Simulation summary

the dissociation of adsorbed NH2NH into adsorbed NH2N and H on Rh(211) was studied in RPBE//rev-vdW-DF2, where its activation energy from the adsorbed reactant equals 1.09 eV.
Within rev-vdW-DF2, the reaction Ni(CH3NC(CH2)NCH3)(Me-amd)* → Ni(Me-amd)* + CH3NC(CH2)NCH3* on Si-terminated NiSi2(111) (Me-amd: N,N'-dimethylacetamidinate) (remark: this method missed its lab check) is found to have an activation energy from the adsorbed reactant of 0.14 eV.